Sn6InZnCo12MnZr7 [Imm2, no. 44] was studied in r²SCAN, where its crystallographic density Dx equals 8.32 g/cc, its E_hull (compound itself excluded from the hull) equals 71 meV per atom, its atomisation energy per atom equals 4.72 eV/atom and its density of states at the Fermi level equals 0.28 per eV per atom.